First-principles data

formula, space group, theory, remark, alloy formation enthalpy from the P3m1 parent compounds TiV3C2P2 and TiV3C2As2 [meV/atom]
V3TiC2AsP, Cm, HSE06, doubtful: it includes the strain energy of another functional's geometry, 7.385